| Crystal | Symmetry | System | Functional | Remark | Surface formation energy [J/m^2] |
|---|---|---|---|---|---|
| monoclinic Y6IrS5 (10-1) | C2/m | - | r²SCAN | - | 0.81 |
| orthorhombic MgZnO2 (110) | Pna2_1 | - | r²SCAN | - | 1.32 |
| tetragonal MnRhZn6 (111) | P4/mmm | - | r²SCAN | - | 1.32 |
| monoclinic TeSe4I (20-3) | C2/m | - | r2SCAN+rVV10 | perhaps lowered by a distortion | 0.19 |
| Y2Au2In | P4/mbm | (111) surface | r²SCAN | - | 1.15 |
| Ba2CaWO6 | I4/m | (100) surface | r2SCAN+rVV10 | - | 1.25 |
| tetragonal SrTi2Nb2O6 (001) | P4/mmm | - | r²SCAN | - | 1.28 |
| triclinic P4O7S (010) | P-1 | - | r2SCAN+rVV10 | - | 0.15 |
| tetragonal SrGa2Te4 (101) | I-4 | - | r²SCAN | - | 0.32 |
| trigonal Au2Cd3 (01-11) | P-3m1 | - | r²SCAN | - | 0.64 |
| Ni7InAs2 | I4/mmm | (118) surface, no spin | r2SCAN+rVV10 | - | 1.62 |
| rhombohedral Y3ZrO6 (0001) | R-3 | - | r2SCAN+rVV10 | may be polar | 1.27 |
| monoclinic Ag2ZnMnO4 (010) | P2/m | - | r2SCAN+U | may be polar | 1.10 |
| orthorhombic LiSi2N3 (110) | Cmc2_1 | - | r2SCAN+rVV10 | - | 2.05 |
| Cd2HfO4 | C2/m | (201) surface | r²SCAN | perhaps lowered by a distortion | 0.79 |
| trigonal Co2Al2Si (0001) | P-3m1 | no spin | r²SCAN | - | 1.99 |